Simulation summary

CuGa5Se8 [C2]; the study of doping limits (r²SCAN, against HSE06's band edges); E_pin(p-type) − E_VBM 0.12 eV; E_CBM − E_pin for n-type doping 0.15 eV; lower of the n-type and p-type doping limits 0.12 eV
Cu2ZnSnTe2Se2 [P1]; the study of doping limits (r²SCAN+rVV10, against HSE06's band edges); E_pin(p-type) − E_VBM -0.11 eV; E_CBM − E_pin for n-type doping 0.48 eV
Ti(CO3)2 (titanium(IV) carbonate) [Pa-3]; the study of doping limits (r²SCAN+rVV10, against HSE06's band edges); E_pin(p-type) − E_VBM 1.27 eV; E_CBM − E_pin for n-type doping -0.17 eV
La2O2(O2) [C2/m]; the study of doping limits (r²SCAN, against HSE06's band edges); E_pin(p-type) − E_VBM 0.52 eV